With HSE06+D3, we obtain for GaInAuCuTe4 (I-4, #82) a volume per atom of 28.8 Å³/atom.

With r2SCAN, we obtain for CrO (chromous oxide) (P4_2/mmc, #131) a volume per atom of 11.5 Å³/atom.

Calculations on Mn2Sn3O8 (C2/m) with r²SCAN+U yield a computed minimum direct energy gap of 1.19 eV.

Calculations on HgAg2SiTe2Se2 (C2, #5) with HSE06 with spin-orbit coupling yield a computed band gap of 0.86 eV.